Computed values

[HSE] CaO8SnSrTi2 in Cm (remark: doubtful: the cell and its end members may not have kept one structure): Ca2Ti2SnO8–Sr2Ti2SnO8 mixing energy (C2/m endmembers as reference) = 6.019 meV atom⁻¹